RPBE//r²SCAN+rVV10 predicts that the reaction 1/2 Br2(g) → Br(surface) on initially bare Cu(111), after adsorbing 9.1 Br per nm² (0.66 nm² cell) (remark: r2SCAN+rVV10 missed its lab check; a rebuilt layer, which a real surface needn't reach) has a mean reaction energy (from zero up to this coverage) of -0.80 eV and a mean reaction energy (from 6.1 per nm² up to this coverage) of 0.30 eV.
HSE06//r²SCAN+rVV10 gives the reaction N(surface) + 3/2 Cl2(g) → 3 Cl(surface) + 1/2 N2(g) on rearranged form of bare β-Si3N4(0001), after replacing 4.0 N per nm² by 3 Cl each (1.50 nm² cell) (remark: not checked against measurements; a rebuilt layer, which a real surface needn't reach; its edge-sharing tetrahedra may be unusually reactive) a mean reaction energy (from zero up to this coverage) of -5.13 eV.
rev-vdW-DF2//r²SCAN+rVV10 gives the reaction H(surface) + 1/2 F2(g) → F(surface) + 1/2 H2(g) on H-terminated Si(100)-(2×1), one H per dimer atom, after substituting F for 0.8 H per nm² (1.18 nm² cell) (remark: r2SCAN+rVV10 missed its lab check on metals) a mean reaction energy (from zero up to this coverage) of -3.69 eV.
r²SCAN+rVV10 gives the reaction Br(g) → Br(surface) on Br adsorbed on clean Mo(110), coverage 14.3 nm⁻² (0.84 nm² cell) (remark: this method missed its lab check; a rebuilt layer, which a real surface needn't reach) a mean reaction energy (from zero up to this coverage) of -3.01 eV.
r²SCAN+rVV10 predicts that the reaction Cl(g) → Cl(surface) on Cl adsorbed on clean Al(111), coverage 7.3 nm⁻² (0.83 nm² cell) (remark: this method missed its lab check; a rebuilt layer, which a real surface needn't reach) has a mean reaction energy (from zero up to this coverage) of -3.66 eV.
RPBE//r²SCAN+rVV10 predicts that the reaction O(g) → O(surface) on H/Si0.5Ge0.5(100)-(2×1) (one H per dimer atom) + 1.6 O(ads) per nm² (1.23 nm² cell) (remark: r2SCAN+rVV10 missed its lab check on metals; a rebuilt layer, which a real surface needn't reach; one random arrangement of the alloy) has a mean reaction energy (from zero up to this coverage) of -5.92 eV.
r²SCAN+rVV10 gives the reaction O(surface) + 2 HCl(g) → 2 Cl(surface) + H2O(g) on initially bare α-Al2O3(0001), after replacing 2.9 O per nm² by 2 Cl each (1.37 nm² cell) (remark: not checked against measurements) a mean reaction energy (from zero up to this coverage) of -1.50 eV and a mean reaction energy (from 0.7 per nm² up to this coverage) of -1.44 eV.
HSE06//r²SCAN+rVV10 gives the reaction OH(surface) + HF(g) → F(surface) + H2O(g) on hydroxylated rutile SnO2(110), with 4.7 terminal OH and 4.7 bridging OH per nm², after replacing 2.3 OH per nm² by F (1.29 nm² cell) (remark: not checked against measurements; sensitive to the slab's thickness) a mean reaction energy (from zero up to this coverage) of -0.25 eV and a mean reaction energy (from 0.8 per nm² up to this coverage) of -0.26 eV.